r2SCAN+rVV10 predicts that the (010) surface of MgSnAsP (Cc) has a surface formation energy of 0.82 J/m^2.
r²SCAN gives double perovskite Sr2GdRuO6 a cell volume per atom of 13.9 Å³/atom.
DD-r2SCANH with spin-orbit coupling predicts that GeTa2O6 (C2/c) has an excess of the smallest direct bandgap over the fundamental bandgap at the DD-r2SCANH level of 0.04 eV.
r2SCAN+rVV10 predicts that CaScSbTe (P63mc) has a rigidity modulus of 33 GPa and an elastic modulus (E) of 83 GPa.